Computed values

Calculations on BaCuPb$_2$ (Cmcm, orthorhombic) with HSE06 yield a ΔE$_f$ of -0.38 eV/atom.
With r²SCAN, we obtain for Sr$_2$ZrSnO$_6$ (C2/m, monoclinic) a calculated band-gap energy of 4.71 eV.
With optB86b-vdW, we obtain for Pd2Cu7Sn3 (Imm2) (remark: doubtful: it includes the strain energy of another functional's geometry) a ΔE$_f$ of -0.13 eV/atom.
With vdW-DF2, we obtain for InGaAlTe$_4$ (I$\bar{4}$, tetragonal) a DOS near E$_F$ (about ±0.4 eV) of 0.261 states/eV per atom.
With PET-OMat-S (machine-learned potential), we obtain for Gd$_2$S$_2$Te (P$\bar{3}$m1, trigonal) a V/N of 27.5 A^3/atom.
With GGA-PBEsol, we obtain for InSb (Pmna) (+3% uniaxial strain along [001], other dimensions held) a DOS near E$_F$ (about ±0.4 eV) of 0.539 states/eV per atom and an applied uniaxial stress (σ > 0 for tension) of 2.709 GPa.
With SOGGA, we obtain for AlB2-type ZrB2 (P6/mmm) (-1% uniaxial strain along [1-100]) a DOS near E$_F$ (about ±0.2 eV) of 0.106 states/eV per atom, an E$_{strained}$ − E$_{unstrained}$ of 1.815 meV per atom and an applied uniaxial stress (σ > 0 for tension) of -5.743 GPa.
Calculations on V$_2$Pt$_2$Se$_5$Te$_3$ (P3m1, trigonal) (moments aligned ferromagnetically) with r²SCAN+D3(BJ) (remark: doubtful: it includes the strain energy of another functional's geometry) yield a ΔE$_f$ of -0.52 eV/atom.
Calculations on Ni$_2$CuSn (Fm$\bar{3}$m, cubic) (+2% uniaxial strain parallel to [110]) with r²SCAN yield a DOS near E$_F$ (about ±0.2 eV) of 0.539 states/eV per atom, a ⟨v$_F$⟩ of 6.194 10⁵ m/s, an E$_{strained}$ − E$_{unstrained}$ of 0.734 meV per atom and an applied uniaxial stress (σ > 0 for tension) of 0.673 GPa.
With GGA-PBEsol, we obtain for PbSn2ZnTe4 (Pmm2) a V/N of 29.6 A^3/atom.
With HSE06, we obtain for Pb$_3$Cd$_2$Se$_5$ (R$\bar{3}$m, rhombohedral) a ΔE$_f$ of -0.60 eV/atom.
With r²SCAN, we obtain for Zr$_2$Ti$_3$Ge$_4$ (P2$_1$/c, monoclinic) (+1.6% biaxial strain parallel to (001)) a distance from germanium to the furthest atom in its first coordination sphere of 3.010 Å and a relative change in the (001) interplanar spacing of -0.801 %.